MACE-MPA-0 (machine-learned potential) run on OsPt₄ intermetallic [R3̄m, No. 166], neutral platinum vacancy (next to 12 Pt), 35-atom cell, Pt-rich finished: formation energy E_f = 1.02 eV
DFT-PBEsol run on SiGe [P1, No. 1], neutral silicon vacancy (site 4 of 5), 30-atom cell, Si-rich finished: formation energy E_f = 2.68 eV
MACE-MPA-0 (machine-learned potential) run on Ge₃SiO₈ [C2/m, No. 12], neutral oxygen vacancy (site 3 of 3), 36-atom cell, from the pure elements finished: formation energy E_f = 4.26 eV
DFT (LDA) run on AlN [I4/mmm], neutral Al vacancy, under -2% of biaxial strain in the (001) plane, 32-atom cell, N-rich (remark: doubtful: it includes the strain energy of another functional's geometry) finished: formation energy E_f = 4.77 eV
DFT-PBEsol run on Sc₄SnO₈ (scandium tin oxide) [C2/m, No. 12], neutral oxygen vacancy (next to 1 Sc and 2 Sn), 26-atom cell, from the pure elements finished: formation energy E_f = 4.69 eV
DFT (LDA) run on AlB5N6 [Cm], neutral N vacancy (site 6 of 6), 36-atom cell, from the pure elements (remark: doubtful: it includes the strain energy of another functional's geometry) finished: formation energy E_f = 7.25 eV
PET-MAD-S 1.6 (machine-learned potential) run on CaIn₂ intermetallic [P6₃/mmc, No. 194], neutral calcium antisite on the indium site, 36-atom cell, In-rich finished: formation energy E_f = 3.17 eV
DFT (LDA) run on Mo4S3Se3Te2 [Pm], neutral Te-on-Se antisite (site 3 of 3), 24-atom cell, from the pure elements (remark: doubtful: it includes the strain energy of another functional's geometry) finished: formation energy E_f = 0.57 eV
PET-OMAD-S (machine-learned potential) run on GeSi₇ [R3, No. 146], neutral silicon vacancy (site 1 of 3), 32-atom cell, Ge-rich finished: formation energy E_f = 1.52 eV
PBEsol+D3 run on CdHgBe₃Se₅ (cadmium mercury beryllium selenide) [Imm2, No. 44], neutral selenium vacancy (site 5 of 5), 50-atom cell, from the pure elements (remark: doubtful: it includes the strain energy of another functional's geometry) finished: formation energy E_f = 2.35 eV
DFT-PBEsol run on R8 Ge [R-3], neutral Ge vacancy (site 2 of 2), 32-atom cell, from the pure elements finished: formation energy E_f = 1.31 eV
DFT-r2SCAN run on AgCu₃Ni₂Sn₂ intermetallic [Pm, No. 6], neutral silver antisite on the tin site (site 1 of 2), 32-atom cell, from the pure elements (remark: doubtful: it includes the strain energy of another functional's geometry) finished: formation energy E_f = 0.37 eV
DFT-PBE run on TaSiAs [P4/nmm], neutral H interstitial, 24-atom cell, from the pure elements finished: formation energy E_f = 1.30 eV
PET-MAD-S 1.6 (machine-learned potential) run on Ga₂TeSe, neutral selenium antisite on the tellurium site in a sheet, 36-atom cell, from the pure elements finished: formation energy E_f = -0.60 eV
DFT-PBE run on A15 niobium-three-tin, neutral tin vacancy, 32-atom cell, Sn-rich finished: formation energy E_f = 4.34 eV
DFT-PBE run on body-centered cubic elemental lithium, neutral lithium interstitial, 54-atom cell, from the pure elements (remark: doubtful: it includes the strain energy of another functional's geometry) finished: formation energy E_f = 0.52 eV
DFT (LDA) run on GeSi₃ [P2₁/m, No. 11], neutral silicon interstitial, 32-atom cell, Ge-rich (remark: doubtful: it includes the strain energy of another functional's geometry) finished: formation energy E_f = 2.87 eV
PBE+D3(BJ) run on W₂Mo₂Se₇Te [Pm, No. 6], neutral selenium vacancy (site 7 of 7), 24-atom cell, from the pure elements finished: formation energy E_f = 3.28 eV
revPBE run on ScInN₂ (scandium indium nitride) [P3̄m1, No. 164], neutral scandium vacancy (site 1 of 2), 36-atom cell, from the pure elements (remark: doubtful: it includes the strain energy of another functional's geometry) finished: formation energy E_f = 8.88 eV
RPBE run on hafnium germanate (HfGeO₄) [Cmmm, No. 65], neutral germanium antisite on the hafnium site, under -0.8% of biaxial strain in the (010) plane (on the ordered crystal's own axes), 24-atom cell, from the pure elements (remark: doubtful: it includes the strain energy of another functional's geometry) finished: formation energy E_f = 5.58 eV
DFT (LDA) run on MgSnSb₂ (magnesium tin antimonide) [R3m, No. 160], neutral tin vacancy, 28-atom cell, from the pure elements (remark: doubtful: it includes the strain energy of another functional's geometry) finished: formation energy E_f = 1.37 eV
DFT-PBEsol run on TaC [P63mc], neutral C vacancy (site 2 of 2), 32-atom cell, Ta-rich finished: formation energy E_f = 1.43 eV
SevenNet-l3i5 (machine-learned potential) run on Fe₂Pt₃Ni₃ intermetallic [P4̄m2, No. 115], neutral nickel antisite on the iron site (next to 4 Ni and 8 Pt), under -2% of biaxial strain in the (001) plane, 32-atom cell, from the pure elements finished: formation energy E_f = 0.55 eV
DFT (LDA) run on YCo₂Ge₂ (yttrium cobalt germanide) [I4/mmm, No. 139], neutral yttrium vacancy, 25-atom cell, from the pure elements (remark: doubtful: it includes the strain energy of another functional's geometry) finished: formation energy E_f = 4.30 eV